Calculated properties

Al2NiMg (P4/mmm, No. 123), (103) slab, treated as non-magnetic by r²SCAN -> work function Φ 4.00 eV